DFT results

1. Ba4Ti3O10 in Cmce, +2.4% uniaxial strain along [010]: PBEsol cell volume per atom 14 Å³ per atom
2. cubic perovskite SnSrO₃: GW (G₀W₀@PBE) computed VBM–CBM gap 2.9 eV; vs experiment: SnSrO3 (perovskite, Pnma): optical gap 4.06 eV
3. Ni₉CoFe₂ in Cmmm: LDA electronic DOS in a window of about ±0.4 eV centered on the Fermi energy 1.151 states/eV per atom, spin polarization around the Fermi energy -61.86 %, max. atomic spin moment m_s 2.714 μB
4. ScInCu₂O₄ in P-3m1: PBEsol formation energy -1.8 eV per atom